With HSE06, we obtain for a (11-20)-oriented surface of TaTi2SiC4 [No. 156] (8.2 Å thick) (remark: doubtful: it includes the strain energy of another functional's geometry) a surface energy γ of 2.0 J/m².

With PBEsol, we obtain for the (101) surface of Rh2Pt [I4/mmm] (10.5 Å film) a surface energy γ of 2.5 J/m².

With HSE06, we obtain for a (110)-oriented surface of Y3Cu4Si2 [No. 12] (7.6 Å thick) (remark: doubtful: it includes the strain energy of another functional's geometry) a surface energy γ of 1.7 J/m².

Calculations on a (100)-oriented surface of Fe3Pt4Ni2 [No. 12] (11.8 Å thick) with MACE-MPA-0 (machine-learned potential) yield a surface energy γ of 2.1 J/m².